Calculated properties

Calculations on the (11-20) surface of WSb6O12 [R-3] with r²SCAN yield an ionization potential of 5.9 eV. With r²SCAN+rVV10, we obtain for SrHfSnS4(100) [Pnma, no. 62] an ionization potential of 5.2 eV. Calculations on beta-Ga2Se3(010) [Cc, no. 9] with r²SCAN yield an ionization potential of 5.7 eV. With r²SCAN, we obtain for AlBO3(100) [C2/c, no. 15] an ionization potential of 7.2 eV. Calculations on the (120) surface of MgGaAlO4 [Imma] with r²SCAN yield an ionization potential of 5.8 eV. With r²SCAN, we obtain for MoB2O6(001) [C2, no. 5] an ionization potential of 8.4 eV. With r²SCAN+U, we obtain for 2H-BaMnO3(10-10) [P6_3/mmc, no. 194] an ionization potential of 4.4 eV. Calculations on rhombohedral GaF3(01-12) with r²SCAN yield an ionization potential of 10.1 eV.